compound, space group, system, functional, remark, result
strontium ruthenium zinc phosphide (SrRuZnP), P4/nmm, "neutral Sr vacancy, 32-atom simulation cell", r²SCAN, -, average outward displacement of the defect's nearest neighbors 0.017 Å; maximum host-atom displacement 0.062 Å
HgTeSe2, C2/m, "neutral Hg-on-Te antisite defect, pure-element reservoirs, 36-atom supercell", LDA, doubtful: it includes the strain energy of another functional's geometry, defect formation enthalpy ΔH_f 0.02 eV
Cd5Zn2STe6, P1, -, r²SCAN, -, lattice constant a 4.475 Å; b-axis length 7.727 Å; lattice parameter c 13.45 Å
scandium iron silicide (ScFeSi), I4/mmm, -, MACE-MPA-0 (machine-learned potential), -, lowest Γ-point phonon frequency excluding acoustic modes (imaginary reported as negative) 154.9 1/cm
Rb2LiRhBr6, P-3m1, "(10-10) surface, 12.6 Å film", PET-MAD-S 1.6 (machine-learned potential), -, surface energy 0.13 J/m2
Nb-V-Au compound NbVAu, Cmmm, -, r²SCAN, -, avg. distance from V to its 12 NNs 2.852 Å
Sr-Ag-In compound Sr3Ag8In3, C2/m, -, HSE12, -, density of states within about 0.4 eV of the Fermi energy 0.378 states/eV per atom
magnesium mercury sulfide (MgHgS2), Pna21, "(1 0 0) slab, 7.1 Å thick", r²SCAN, -, EA 4.10 eV
La4SnAsS2, P2/m, "Si substituting for As, substituted fraction x = 1/4", r2SCAN+SOC, doubtful: it includes the strain energy of another functional's geometry, substitution energy E_sub 2.26 eV
Sr2PdPt3Sb4, P-4m2, "neutral Sb-on-Sr antisite, 30-atom cell", TM, -, density of states within about 0.4 eV of the Fermi energy 0.435 states/eV per atom
SnGe2SiSe8, P2, "In substituting for Ge (site 2 of 2), substituted fraction x = 1/8", HSE06, doubtful: it includes the strain energy of another functional's geometry, substitution energy E_sub 0.71 eV
Zr3NbC2N2, P-6m2, "Sb substituting for Nb, 1 in 4", r2SCAN+SOC, -, density of states within about 0.4 eV of the Fermi energy 0.317 states/eV per atom